Formula	Space group	System	Theory	Result
sodium monophosphide	P2<sub>1</sub>2<sub>1</sub>2<sub>1</sub>, #19	NSP calculation	r2SCAN	crystal density 2.11 g/cm³; cohesive energy of the solid 2.74 eV/atom
Ti<sub>3</sub>CuO	Cmcm, #63	-	r2SCAN	calculated band gap E<sub>g</sub> 0.00 eV
SrCu<sub>2</sub>GeSe<sub>2</sub>S<sub>2</sub>	P3<sub>1</sub>21, #152	-	r2SCAN	formation energy per atom -0.87 eV/atom
ZnBeSe<sub>2</sub>	Pmc2<sub>1</sub>, #26	-	r2SCAN	crystal density 4.85 g/cm³; cohesive energy of the solid 3.45 eV/atom